Calculated properties

When Cr2CN in P-6m2, hexagonal ((1,1) superlattice) is calculated with r2SCAN meta-GGA, the mean atomic volume is 8 Å^3/atom. We ran MS1 on CdZnRu4Y6 in P4/mmm, tetragonal ((1,1) superlattice) (remark: doubtful: differences from other cells or methods may come from unequal k-meshes, smearings or other settings) and found that its N(E) within ~0.4 eV of EF is 0.604 states/eV per atom. When GaCuTa4 in I422, tetragonal is calculated with MACE-MPA-0 (machine-learned potential), the mean atomic volume is 17 Å^3/atom. We ran r2SCAN+D3(BJ) on ZrTiSSe3 in Cm and found that its mean atomic volume is 23 Å^3/atom. When 1T-vanadium ditelluride in P-3m1, trigonal is calculated with BEEF-vdW, the N(E) within ~0.4 eV of EF is 0.848 states/eV per atom, the near-EF spin polarization is 62.46 % and the maximum local spin moment is 1.333 Bohr magnetons. When Ag2AuPt in R-3m, rhombohedral ((1,1) superlattice) is calculated with vdW-DF3-opt1, the mean atomic volume is 16 Å^3/atom. When InAu3Cu3Ag in P-6m2, hexagonal ((3,3) superlattice) is calculated with TM (remark: doubtful: it includes the strain energy of another functional's geometry), the E_f is 0.0 eV/atom. When Sn2AuCuCa in P2/m, monoclinic ((1,1) superlattice) is calculated with r2SCAN+D3(BJ), the E_f is -0.4 eV/atom. When CoVSi2 in P4/nmm, tetragonal is calculated with PBEsol+DMFT, the maximum long-time d-shell magnetic moment in the paramagnetic phase is 0.266 Bohr magnetons, the largest instantaneous d-electron local moment is 1.847 Bohr magnetons and the QP mass enhancement is 1.306. When Bi2NbTaTi2 in P4mm, tetragonal ((1,1) superlattice) is calculated with GGA-PBEsol, the compression modulus is 133 GPa. We ran SevenNet-l3i5 (machine-learned potential) on TiHfN in P2/m, monoclinic and found that its Debye characteristic temperature from elastic data is 338.0 K. When ZrNbMo2SiGe in Pm (1 + 1 superlattice) is calculated with GGA-PBEsol, the calculated band gap is 0.0 eV. We ran MACE-MPA-0 (machine-learned potential) on Ni3Ti2 in Cmcm, orthorhombic and found that its mean atomic volume is 13 Å^3/atom. We ran r2SCAN meta-GGA on GaZnTi4N2 in P-3m1, trigonal ((2,2) superlattice) and found that its mean atomic volume is 13 Å^3/atom. When Cu4Mg2CaSr in P4/mmm, tetragonal ((2,2) superlattice) is calculated with r2SCAN meta-GGA (remark: doubtful: differences from other cells or methods may come from unequal k-meshes, smearings or other settings), the a-axis length is 3.450 Å and the unit-cell edge length c is 26.52 Å. When tetragonal diplatinum silicide is calculated with GGA-PBEsol, the E_f is -0.8 eV/atom. Experimentally, it has a formation enthalpy of -213 kJ/mol (298 K). We ran HSE06 hybrid DFT on Ir4PdV in C2/m, monoclinic and found that its calculated band gap is 0.0 eV. We ran HSE06+D3 on InSeH in Pm and found that its mean atomic volume is 25 Å^3/atom. When InTiCu6 in Pmm2, orthorhombic ((1,1) superlattice) is calculated with r2SCAN+SOC (remark: doubtful: it includes the strain energy of another functional's geometry), the E_f is 0.0 eV/atom. When Cr2Rh in Fd-3m is calculated with r2SCAN meta-GGA, the mean atomic volume is 12 Å^3/atom. When Cu2Pd3Mg in P-3m1, trigonal is calculated with SevenNet-l3i5 (machine-learned potential), the mean atomic volume is 14 Å^3/atom. We ran PET-OMat-S (machine-learned potential) on NiPtCo4 in P6/mmm, hexagonal and found that its Voigt–Reuss–Hill shear modulus is 72.09 GPa, its modulus of elasticity (Hill average) is 192.2 GPa, its C11 is 337.4 GPa, its C12 is 137.4 GPa, its C13 is 103.7 GPa and its C33 is 359.7 GPa. We ran AM05 on SrBaOTe in P4/nmm, tetragonal ((1,1) superlattice) and found that its average electron effective mass is 0.34 m_e. When Nb2IrPtSi2 in Pmc21 (1 + 1 superlattice) is calculated with r2SCAN meta-GGA, the N(E) within ~0.4 eV of EF is 0.445 states/eV per atom.